Calculated properties

r2SCAN+rVV10 run on P21/c phase of HfO2, film constrained in plane to the (101) net of the polar phase, biaxially strained by +3%, in its own energetically favored orientation finished: Hf effective coordination number = 6.7, average first-shell bond length of Hf = 2.114 Å, O effective coordination number = 3.4, average first-shell bond length of O = 2.111 Å